Relaxed structures from a DFT study of interstitial N near the interface of amorphous Al2O3 on amorphous InGaZnO4

They can include metastable forms and reference structures, such as a clean host or a free molecule. Learned potentials proposed many of the starting structures, and made any amorphous part.

A periodic cell (Al52Ga20In20NO158Zn20, charge +1, net moment 2 μB), relaxed in r2SCAN:
271
Lattice="11 0 0 0 11 0 0 0 25.6374" pbc="T T T"
O 7.572 9.486 0.227
Ga 8.309 3.757 0.31
O 0.283 9.927 0.253
In 2.578 3.95 0.504
Zn 6.969 0.26 0.715
Zn 3.558 0.547 0.699
O 5.71 7.189 0.673
In 9.411 9.104 1.041
Ga 5.695 5.3 1.075
O 8.977 5.335 1.091
In 3.583 7.516 1.09
O 5.844 3.237 1.178
In 10.954 6.154 1.174
O 1.398 7.731 1.156
O 3.842 5.385 1.338
O 9.091 2.669 1.609
Zn 10.992 2.909 1.644
O 3.331 9.841 1.639
O 3.091 2.204 1.669
O 0.413 0.985 1.75
Zn 1.456 9.655 1.856
O 0.932 4.486 2.186
O 5.816 0.303 2.378
O 8.761 10.64 2.428
O 9.619 7.565 2.53
Ga 5.763 2.137 2.577
O 6.386 5.563 2.868
Zn 8.435 5.836 2.933
Ga 10.334 0.33 3.067
O 4.274 7.71 3.097
Ga 2.821 2.033 3.459
Zn 8.834 2.906 3.495
O 0.362 9.754 3.491
In 4.228 9.896 3.537
O 1.004 6.724 3.725
O 7.132 2.143 3.828
O 4.572 2.713 3.901
Zn 4.95 4.723 3.948
Ga 1.302 4.883 3.981
Ga 10.698 8.007 3.967
In 7.333 10.941 4.098
O 9.362 4.576 4.24
Zn 2.833 7.128 4.247
O 2.889 0.399 4.262
In 6.013 7.34 4.274
O 1.603 3.022 4.365
O 10.077 1.493 4.472
O 5.992 9.403 4.484
O 3.176 5.204 4.574
O 7.912 6.92 4.973
Zn 1.534 10.19 5.047
O 2.893 8.838 5.115
O 8.732 10.071 5.423
Ga 5.727 2.468 5.481
O 6.149 4.285 5.534
Zn 0.118 2.96 5.659
O 10.636 8.178 5.772
O 6.576 0.925 5.922
O 0.834 4.924 5.919
In 8.277 5.019 5.93
O 5.019 6.839 6.097
In 9.72 0.556 6.43
In 2.779 4.097 6.396
In 8.634 8.258 6.548
O 4.149 2.406 6.586
Zn 0.271 6.569 6.71
O 0.757 10.768 6.737
In 3.823 8.289 6.912
Zn 2.748 0.948 6.988
O 9.749 2.623 7.041
O 1.513 2.54 7.165
O 4.108 10.407 7.234
Zn 5.664 5.39 7.297
O 9.393 6.335 7.332
O 1.687 7.712 7.608
In 6.322 10.859 7.636
O 7.017 8.856 7.742
O 7.473 4.441 7.772
Ga 0.739 9.316 7.9
O 8.421 0.428 8.11
O 3.975 4.554 8.101
In 8.098 2.57 8.492
Ga 4.375 2.69 8.534
O 6.076 1.934 8.602
O 10.075 9.047 8.703
In 0.247 3.016 8.774
O 3.277 1.167 9.045
Zn 8.626 5.536 8.967
O 4.146 8.34 9.017
Ga 3.826 10.24 9.13
O 5.899 6.123 9.156
O 1.908 9.782 9.337
Zn 2.132 7.645 9.573
In 6.296 8.147 9.552
O 10.927 1.161 9.668
O 9.465 3.825 9.657
O 5.621 10.477 9.736
In 9.357 10.878 9.929
O 1.67 3.853 10.044
Zn 1.658 0.554 10.107
Ga 4.534 5.263 10.053
O 8.297 7.043 10.199
Ga 9.949 7.914 10.285
O 4.512 3.386 10.35
O 0.411 6.859 10.361
Zn 6.098 1.334 10.496
O 8.069 1.484 10.551
O 3.087 6.4 10.698
Ga 2.919 3.025 11.239
O 9.83 9.429 11.378
In 1.115 5.247 11.552
Zn 7.269 5.976 11.631
O 5.836 8.498 11.626
O 2.273 1.38 11.722
In 9.162 2.812 11.683
Ga 4.221 7.5 11.726
O 5.335 5.809 11.76
O 3.341 9.317 11.778
Zn 5.098 10.304 12.125
O 5.257 1.203 12.192
O 0.009 3.35 12.345
O 8.195 4.513 12.394
O 2.804 4.277 12.575
O 10.202 0.766 12.785
Ga 0.928 1.478 12.947
N 7.698 7.431 13.078
Ga 10.533 9.857 13.087
O 0.761 8.335 13.316
Ga 2.405 9.279 13.319
Zn 4.428 4.925 13.374
O 8.874 7.489 13.416
O 0.338 5.593 13.481
O 4.247 7.519 13.568
Ga 5.964 1.997 13.655
O 7.843 2.131 13.701
Ga 6.05 8.249 13.768
O 5.921 3.809 13.93
O 1.371 10.758 13.88
O 6.055 10.062 14.034
Al 0.064 3.969 14.142
Al 7.769 4.052 14.056
O 0.997 2.478 14.408
Al 0.607 6.978 14.47
O 9.538 9.944 14.619
In 9.287 1.076 14.884
O 9.425 3.733 14.877
O 7.489 5.529 15.111
O 3.079 9.202 15.065
O 5.335 1.427 15.34
O 4.195 5.639 15.368
O 2.064 6.692 15.365
Al 3.738 7.474 15.378
O 5.776 7.553 15.517
O 10.303 7.183 15.618
Al 6.133 10.857 15.627
Al 1.921 10.405 15.697
O 3.101 3.371 15.85
O 0.689 4.283 16.002
Al 2.495 5.035 16.021
Al 5.864 5.684 15.95
Al 9.873 8.908 16.009
Al 1.449 2.514 16.124
Al 8.726 6.439 16.07
O 7.767 0.284 16.211
O 2.26 0.969 16.309
Al 4.627 2.724 16.422
O 8.283 8.18 16.424
O 0.472 9.622 16.41
O 10.55 1.859 16.518
Al 9.806 3.54 16.714
O 5.778 4.054 16.814
O 5.551 9.723 16.846
Al 6.621 8.214 17.019
O 8.972 5.117 17.238
O 8.091 2.778 17.267
O 3.86 7.65 17.295
O 6.696 6.325 17.494
Al 7.307 4.308 17.682
O 2.729 10.127 17.686
Al 7.881 1.111 17.788
O 2.471 5.242 17.793
O 4.314 1.883 17.929
Al 4.193 9.277 17.876
O 1.566 2.579 18.058
Al 0.976 9.558 18.136
Al 2.647 1.022 18.16
Al 2.723 6.852 18.401
O 10.352 3.499 18.52
O 1.373 7.923 18.604
O 6.493 0.504 18.688
Al 10.895 1.769 18.654
Al 1.18 4.296 18.67
O 10.215 9.082 18.658
O 0.897 0.205 18.839
O 9.327 0.784 18.755
O 6.801 8.486 18.779
O 0.146 5.729 18.97
Al 7.241 6.76 19.222
Al 9.486 5.017 19.276
Al 10.702 7.425 19.343
O 7.517 4.682 19.401
O 8.97 6.8 19.404
Al 5.12 1.482 19.494
O 4.565 9.306 19.652
Al 9.475 10.298 19.703
Al 6.392 9.954 19.839
O 3.347 0.854 19.899
O 3.494 6.701 19.973
O 1.937 4.218 20.35
O 5.975 6.36 20.398
O 0.468 1.917 20.455
O 5.984 2.772 20.479
O 7.994 10.194 20.567
Al 0.986 0.201 20.742
Al 6.174 4.589 20.821
Al 4.87 7.738 20.78
O 5.561 0.322 20.913
O 2.063 9.745 20.863
O 9.805 4.67 20.997
Al 3.763 10.439 20.98
Al 2.979 5.453 21.101
O 0.111 7.468 21.068
O 10.45 10.393 21.12
Al 1.33 2.989 21.492
O 6.221 8.758 21.491
O 4.407 4.558 21.672
Al 6.603 1.63 21.841
Al 1.67 8.169 21.808
Al 0.082 5.765 21.862
O 3.628 8.253 22.021
O 1.857 6.278 22.18
Al 7.601 9.605 22.184
O 8.267 2.322 22.268
O 7.2 4.837 22.332
Al 8.87 4.165 22.418
O 2.723 2.435 22.505
O 1.015 0.477 22.556
O 0.51 3.986 22.664
O 3.874 10.914 22.792
Al 4.16 3.351 22.939
Al 10.622 10.248 22.901
O 6.996 0.093 23.046
O 9.08 9.074 23.023
O 9.812 5.921 23.138
O 5.621 2.373 23.153
Al 2.486 0.849 23.331
O 0.788 8.87 23.303
O 5.036 6.446 23.617
Al 6.589 5.761 23.722
Al 4.154 7.915 23.653
Al 9.296 7.453 23.784
Al 5.356 10.83 23.777
Al 8.707 1.708 23.89
O 10.011 0.534 24.212
O 9.333 3.527 24.21
O 7.591 7.166 24.207
Al 0.116 3.954 24.344
O 5.366 9.122 24.273
O 4.069 3.472 24.703
O 2.84 8.055 24.788
O 2.158 0.541 24.992
Al 5.722 2.637 25.039
Al 1.057 8.405 25.035
O 6.706 4.612 25.108
O 7.511 1.957 25.201
O 1.008 5.169 25.231
O 10.282 7.671 25.248
Al 6.565 8.219 25.215
O 5.208 0.809 25.266
O 0.607 2.595 25.359
Al 0.453 0.761 25.517

A periodic cell (Al52Ga20In20NO158Zn20, charge +1, net moment 2 μB), relaxed in r2SCAN:
271
Lattice="11 0 0 0 11 0 0 0 25.6374" pbc="T T T"
O 7.569 9.482 0.234
Ga 8.302 3.759 0.316
O 0.279 9.921 0.254
In 2.575 3.952 0.505
Zn 6.95 0.257 0.691
Zn 3.55 0.544 0.692
O 5.704 7.189 0.674
Ga 5.694 5.303 1.083
O 8.969 5.337 1.101
In 3.578 7.514 1.093
In 9.409 9.094 1.053
O 5.848 3.235 1.182
In 10.949 6.147 1.174
O 1.391 7.724 1.154
O 3.84 5.386 1.339
O 9.091 2.67 1.61
Zn 10.996 2.905 1.646
O 3.34 9.828 1.625
O 0.418 0.98 1.75
O 3.094 2.205 1.663
Zn 1.462 9.648 1.852
O 0.935 4.485 2.195
O 5.83 0.297 2.373
O 9.641 7.557 2.546
O 8.788 10.619 2.452
Ga 5.789 2.131 2.582
O 6.393 5.562 2.876
Zn 8.445 5.831 2.952
Ga 10.361 0.316 3.08
O 4.286 7.704 3.107
Ga 2.842 2.029 3.456
Zn 8.852 2.899 3.502
O 0.396 9.746 3.509
In 4.258 9.888 3.519
O 1.036 6.722 3.747
O 7.155 2.123 3.835
O 4.593 2.702 3.909
Zn 4.978 4.711 3.97
Ga 1.336 4.88 3.989
Ga 10.725 8.001 3.983
In 7.359 10.927 4.108
O 2.915 0.384 4.229
O 9.37 4.568 4.254
Zn 2.858 7.132 4.279
In 6.026 7.331 4.297
O 1.632 3.019 4.371
O 10.106 1.488 4.479
O 6.014 9.395 4.483
O 3.206 5.203 4.598
O 7.927 6.91 4.996
O 2.94 8.841 5.148
Zn 1.582 10.197 5.057
O 8.755 10.063 5.444
Ga 5.742 2.45 5.492
O 6.175 4.264 5.548
Zn 0.148 2.956 5.668
O 10.659 8.162 5.791
O 6.583 0.904 5.931
O 0.864 4.911 5.933
In 8.291 5.005 5.95
O 5.061 6.836 6.144
In 9.754 0.555 6.434
In 2.812 4.087 6.419
O 4.176 2.389 6.62
In 8.658 8.25 6.575
Zn 0.29 6.551 6.726
O 0.79 10.757 6.749
In 3.857 8.289 6.948
O 9.763 2.633 7.043
Zn 2.773 0.935 7.072
O 1.541 2.529 7.183
Zn 5.699 5.4 7.349
O 4.146 10.396 7.312
O 9.409 6.317 7.355
O 1.722 7.689 7.621
In 6.346 10.833 7.65
O 7.471 4.447 7.802
O 7.039 8.835 7.776
Ga 0.761 9.29 7.897
O 8.441 0.43 8.1
O 4.025 4.554 8.116
In 8.11 2.569 8.503
O 6.101 1.878 8.644
Ga 4.426 2.685 8.561
O 10.096 9.029 8.702
In 0.261 3.038 8.778
Zn 8.631 5.554 9
O 3.334 1.151 9.11
O 4.194 8.312 9.058
Ga 3.865 10.204 9.221
O 5.958 6.111 9.27
O 1.933 9.758 9.338
O 10.957 1.174 9.648
Zn 2.156 7.628 9.589
In 6.321 8.158 9.617
O 9.47 3.831 9.661
O 5.695 10.386 9.82
In 9.394 10.885 9.898
O 1.69 3.872 10.03
Zn 1.664 0.518 10.113
Ga 4.543 5.269 10.101
O 8.3 7.089 10.236
Ga 9.978 7.935 10.335
O 4.546 3.4 10.367
O 0.431 6.866 10.393
Zn 6.15 1.27 10.538
O 8.103 1.474 10.555
O 3.121 6.39 10.697
Ga 2.927 2.997 11.196
O 9.93 9.502 11.357
In 1.17 5.264 11.582
Zn 7.254 5.968 11.643
O 2.269 1.373 11.708
In 9.192 2.805 11.685
O 3.405 9.362 11.739
Ga 4.22 7.466 11.848
O 5.324 5.841 11.877
O 5.883 8.455 11.918
O 5.246 1.217 12.205
Zn 5.049 10.323 12.244
O 0.02 3.394 12.34
O 8.168 4.489 12.373
O 2.8 4.209 12.557
O 10.199 0.829 12.809
Ga 0.951 1.483 12.951
O 9.204 7.504 12.968
Ga 10.597 9.897 13.096
N 8.02 7.32 13.206
Ga 2.439 9.092 13.298
Zn 4.349 4.887 13.405
O 0.717 8.334 13.367
O 0.444 5.583 13.541
O 3.433 7.377 13.477
Ga 5.943 2.013 13.669
O 7.815 2.14 13.715
Ga 6.506 8.408 13.757
O 1.372 10.722 13.804
O 5.894 3.825 13.953
Al 7.76 4.04 14.042
O 6.206 10.173 14.049
Al 0.067 3.97 14.137
O 1.001 2.485 14.411
Al 0.601 6.986 14.527
O 9.489 9.947 14.563
In 9.273 1.086 14.874
O 9.422 3.737 14.857
O 7.469 5.516 15.083
O 3.115 9.263 15.077
O 4.133 5.668 15.338
Al 3.649 7.491 15.319
O 5.714 7.583 15.253
O 5.317 1.449 15.357
O 1.963 6.742 15.591
O 10.201 7.192 15.57
Al 1.89 10.424 15.605
Al 6.15 10.91 15.665
O 3.069 3.39 15.858
Al 5.823 5.665 15.854
O 0.652 4.268 16.045
Al 9.824 8.928 15.965
Al 1.425 2.508 16.134
Al 2.446 5.049 16.064
Al 8.645 6.457 16.081
O 7.787 0.29 16.235
O 2.233 0.959 16.296
O 8.191 8.225 16.329
Al 4.589 2.737 16.428
O 0.447 9.632 16.355
O 10.53 1.858 16.51
Al 9.809 3.554 16.698
O 5.741 4.075 16.791
O 5.516 9.725 16.794
Al 6.532 8.216 16.945
O 8.071 2.776 17.248
O 8.932 5.118 17.219
O 3.912 7.648 17.273
O 6.655 6.384 17.375
Al 7.279 4.29 17.641
O 2.714 10.136 17.713
Al 7.877 1.121 17.802
O 2.486 5.221 17.834
O 4.285 1.89 17.93
Al 4.176 9.287 17.857
O 1.543 2.571 18.06
Al 0.962 9.566 18.085
Al 2.622 1.009 18.157
Al 2.723 6.864 18.361
O 10.323 3.502 18.514
O 1.359 7.928 18.557
O 10.195 9.088 18.61
O 6.465 0.508 18.663
Al 10.876 1.774 18.658
Al 1.157 4.297 18.67
O 6.757 8.494 18.718
O 0.866 0.2 18.829
O 9.31 0.799 18.773
O 0.118 5.733 18.931
Al 9.456 5.034 19.241
Al 7.202 6.776 19.162
O 7.465 4.72 19.345
O 8.938 6.819 19.338
Al 10.69 7.431 19.3
Al 5.099 1.49 19.49
O 4.549 9.319 19.64
Al 9.47 10.292 19.685
Al 6.374 9.951 19.812
O 3.322 0.866 19.904
O 3.458 6.724 19.959
O 1.896 4.226 20.355
O 5.945 6.375 20.354
O 0.451 1.914 20.453
O 5.977 2.784 20.464
O 7.982 10.172 20.535
Al 0.974 0.195 20.73
Al 6.148 4.609 20.8
Al 4.843 7.749 20.761
O 5.553 0.333 20.896
O 2.054 9.744 20.859
O 9.765 4.696 20.968
O 0.097 7.471 21.029
Al 3.748 10.447 20.969
Al 2.951 5.465 21.082
O 10.437 10.383 21.109
Al 1.305 2.988 21.493
O 6.202 8.76 21.471
O 4.383 4.569 21.653
Al 6.591 1.643 21.833
Al 0.054 5.775 21.835
Al 1.653 8.169 21.792
O 3.613 8.246 22.019
O 1.827 6.278 22.17
Al 7.585 9.605 22.161
O 8.257 2.333 22.265
O 7.182 4.851 22.312
Al 8.86 4.183 22.407
O 1.004 0.475 22.547
O 2.7 2.451 22.513
O 0.455 3.98 22.649
O 3.863 10.921 22.78
Al 4.146 3.366 22.933
Al 10.608 10.247 22.892
O 6.98 0.095 23.025
O 9.06 9.077 23.012
O 5.609 2.389 23.143
O 9.789 5.932 23.116
Al 2.473 0.853 23.323
O 0.767 8.862 23.294
O 5.023 6.439 23.618
Al 4.143 7.91 23.649
Al 6.578 5.761 23.718
Al 9.281 7.46 23.779
Al 5.345 10.828 23.764
Al 8.704 1.72 23.886
O 10.002 0.535 24.206
O 9.317 3.538 24.214
O 7.579 7.165 24.206
Al 0.103 3.947 24.341
O 5.359 9.121 24.266
O 4.063 3.48 24.701
O 2.83 8.052 24.786
O 2.15 0.539 24.985
Al 5.716 2.645 25.033
Al 1.047 8.4 25.029
O 6.698 4.61 25.106
O 7.503 1.955 25.195
O 0.999 5.16 25.228
O 10.27 7.668 25.246
Al 6.558 8.221 25.215
O 5.198 0.811 25.252
O 0.595 2.589 25.356
Al 0.445 0.755 25.515

A periodic cell (Al52Ga20In20NO158Zn20, charge -1), relaxed in r2SCAN:
271
Lattice="11 0 0 0 11 0 0 0 25.6374" pbc="T T T"
O 7.586 9.48 0.211
O 0.292 9.922 0.23
Ga 8.302 3.759 0.32
In 2.572 3.95 0.49
Zn 6.966 0.255 0.674
Zn 3.562 0.547 0.671
O 5.719 7.185 0.661
In 9.425 9.093 1.048
Ga 5.698 5.301 1.086
O 8.971 5.339 1.089
In 3.582 7.509 1.074
O 1.395 7.726 1.118
O 5.866 3.231 1.181
In 10.959 6.145 1.171
O 3.843 5.386 1.303
O 3.088 2.208 1.622
O 9.081 2.676 1.622
Zn 10.987 2.885 1.643
O 3.379 9.798 1.556
O 0.414 0.968 1.736
Zn 1.499 9.657 1.819
O 0.936 4.462 2.176
O 5.856 0.303 2.333
O 8.822 10.609 2.439
O 9.663 7.537 2.521
Ga 5.851 2.127 2.59
O 6.399 5.544 2.877
Zn 8.451 5.815 2.957
Ga 10.392 0.29 3.102
O 4.303 7.681 3.085
Ga 2.867 2.021 3.419
In 4.33 9.861 3.449
Zn 8.898 2.867 3.543
O 0.437 9.717 3.471
O 1.095 6.703 3.665
O 7.198 2.091 3.851
O 4.613 2.681 3.883
Ga 10.773 7.964 3.945
Zn 5.007 4.685 4.003
Ga 1.353 4.86 3.971
O 2.954 0.331 4.069
In 7.408 10.922 4.131
O 9.353 4.569 4.255
Zn 2.899 7.111 4.298
In 6.04 7.306 4.323
O 1.651 2.989 4.35
O 6.088 9.354 4.374
O 10.137 1.453 4.499
O 3.219 5.174 4.579
O 7.943 6.913 5.027
Zn 1.678 10.167 4.981
O 3.015 8.809 5.169
O 8.815 10.074 5.424
Ga 5.682 2.398 5.521
O 6.166 4.203 5.57
Zn 0.156 2.899 5.665
O 10.707 8.102 5.731
O 6.408 0.785 5.868
O 0.851 4.904 5.881
In 8.313 5.031 5.978
O 5.038 6.808 6.14
In 2.793 4.064 6.407
In 9.845 0.451 6.558
O 4.112 2.33 6.611
In 8.738 8.301 6.635
Zn 0.295 6.528 6.742
O 1.001 10.8 6.667
O 9.756 2.593 7.029
In 3.858 8.25 7.021
Zn 2.724 0.901 7.135
O 1.512 2.558 7.193
Zn 5.667 5.367 7.364
O 9.43 6.328 7.402
O 4.122 10.35 7.393
O 1.706 7.66 7.666
In 6.28 10.803 7.668
O 7.474 4.478 7.805
O 7.047 8.809 7.821
Ga 0.821 9.317 7.826
O 8.3 0.505 8.034
O 3.986 4.51 8.084
O 10.033 9.45 8.134
In 8.073 2.582 8.484
O 6.051 1.9 8.646
Ga 4.367 2.674 8.579
In 0.218 3.043 8.771
O 3.288 1.13 9.144
Zn 8.608 5.577 9.057
O 4.186 8.29 9.121
O 5.872 6.094 9.231
Ga 3.849 10.165 9.33
O 1.888 9.717 9.361
O 10.901 1.117 9.476
O 9.43 3.819 9.649
Zn 2.039 7.639 9.684
In 6.325 8.1 9.665
In 9.342 10.8 9.739
O 5.705 10.375 9.842
O 1.658 3.857 10.015
Zn 1.562 0.486 10.099
Ga 4.551 5.266 10.188
O 4.49 3.392 10.383
O 8.209 6.976 10.382
Zn 6.159 1.254 10.532
O 8.12 1.416 10.549
O 0.309 6.837 10.51
O 3.085 6.392 10.731
Ga 9.786 7.643 11.099
Ga 2.863 2.959 11.185
O 9.995 9.495 11.175
In 1.174 5.238 11.589
O 2.161 1.355 11.67
In 9.153 2.807 11.653
O 3.492 9.376 11.714
O 5.294 5.82 11.934
Ga 4.237 7.466 11.888
O 5.979 8.378 11.942
Zn 7.282 6.088 12.085
O 5.269 1.119 12.203
O 10.923 3.494 12.31
Zn 5.215 10.217 12.261
O 8.001 4.349 12.383
O 2.764 4.152 12.566
O 10.273 0.653 12.893
O 9.308 7.84 12.919
Ga 1.024 1.284 13.083
Ga 10.275 9.68 13.084
Ga 2.523 9.215 13.321
Zn 4.333 4.792 13.413
O 0.772 8.49 13.354
O 0.474 5.641 13.549
O 3.388 7.441 13.48
N 8.204 7.147 13.613
Ga 5.928 1.88 13.692
O 7.806 2.052 13.803
Ga 6.727 8.322 13.862
O 1.75 10.828 13.945
O 5.801 3.669 13.964
Al 7.665 3.927 14.073
Al 0.026 4.005 14.078
O 6.297 10.095 14.088
O 0.911 2.49 14.389
Al 0.657 7.09 14.478
O 9.488 9.957 14.727
O 9.393 3.819 14.821
In 9.322 1.059 14.922
O 7.29 5.353 15.152
O 3.236 9.26 15.155
O 4.08 5.658 15.297
Al 3.668 7.503 15.311
O 5.699 7.55 15.316
O 5.28 1.367 15.394
O 10.291 7.264 15.546
Al 8.664 6.496 15.591
O 1.968 6.791 15.599
Al 2.032 10.435 15.696
Al 6.191 10.866 15.69
O 3.036 3.403 15.842
Al 5.715 5.683 15.932
O 0.636 4.298 16.023
Al 2.406 5.077 16.038
Al 1.388 2.544 16.116
Al 9.861 8.914 16.115
O 7.79 0.331 16.283
O 8.198 8.156 16.342
O 2.212 1.016 16.358
Al 4.565 2.733 16.408
O 0.527 9.651 16.363
O 10.514 1.929 16.538
Al 9.786 3.669 16.658
O 5.664 4.076 16.838
O 5.566 9.703 16.837
Al 6.557 8.164 16.967
O 8.927 5.259 17.082
O 8.056 2.877 17.216
O 3.897 7.648 17.298
Al 7.284 4.446 17.53
O 6.519 6.358 17.469
O 2.744 10.178 17.718
Al 7.857 1.23 17.796
O 2.456 5.25 17.818
Al 4.189 9.286 17.837
O 4.262 1.923 17.943
O 1.519 2.624 18.078
Al 0.989 9.607 18.078
Al 2.611 1.074 18.171
Al 2.696 6.887 18.357
O 10.299 3.578 18.487
O 10.16 9.127 18.519
Al 10.852 1.835 18.615
O 1.353 7.979 18.596
O 6.465 0.566 18.667
Al 1.134 4.339 18.659
O 6.774 8.502 18.743
O 0.852 0.234 18.82
O 9.29 0.869 18.771
O 0.117 5.784 18.944
Al 9.439 5.086 19.213
Al 7.204 6.779 19.166
O 7.491 4.759 19.302
Al 10.667 7.473 19.289
O 8.936 6.862 19.391
Al 5.097 1.53 19.48
O 4.552 9.347 19.631
Al 9.462 10.34 19.637
Al 6.377 9.983 19.782
O 3.3 0.91 19.924
O 3.46 6.739 19.949
O 1.887 4.255 20.347
O 0.427 1.945 20.439
O 5.956 6.392 20.382
O 5.99 2.81 20.461
O 7.984 10.209 20.515
Al 0.972 0.229 20.703
Al 4.85 7.771 20.74
Al 6.171 4.627 20.772
O 2.057 9.773 20.849
O 5.545 0.361 20.887
O 9.769 4.713 20.945
O 0.09 7.515 21.021
Al 3.751 10.477 20.951
Al 2.955 5.483 21.069
O 10.441 10.389 21.066
Al 1.297 3.01 21.474
O 6.198 8.79 21.47
O 4.38 4.579 21.642
Al 6.596 1.661 21.819
Al 0.047 5.802 21.798
Al 1.658 8.191 21.77
O 3.614 8.254 22.004
O 1.818 6.297 22.148
Al 7.59 9.626 22.133
O 8.267 2.342 22.251
O 7.193 4.853 22.301
Al 8.876 4.196 22.389
O 0.995 0.494 22.523
O 2.693 2.469 22.503
O 0.441 3.987 22.639
O 3.861 10.932 22.769
Al 4.149 3.376 22.918
Al 10.609 10.256 22.857
O 6.983 0.108 23.009
O 9.063 9.089 22.985
O 5.615 2.403 23.13
O 9.79 5.949 23.092
Al 2.466 0.865 23.303
O 0.773 8.883 23.274
O 5.03 6.445 23.609
Al 4.15 7.915 23.63
Al 6.583 5.76 23.705
Al 5.348 10.832 23.745
Al 9.282 7.473 23.758
Al 8.711 1.733 23.872
O 10.002 0.539 24.184
O 9.315 3.55 24.204
O 7.583 7.169 24.187
Al 0.1 3.949 24.33
O 5.362 9.127 24.257
O 4.067 3.483 24.687
O 2.831 8.044 24.757
O 2.151 0.549 24.965
Al 5.721 2.652 25.024
Al 1.05 8.402 25.006
O 6.697 4.608 25.094
O 5.206 0.819 25.228
O 7.512 1.957 25.183
O 0.999 5.16 25.213
O 10.272 7.674 25.222
Al 6.564 8.222 25.202
O 0.581 2.587 25.342
Al 0.446 0.753 25.503
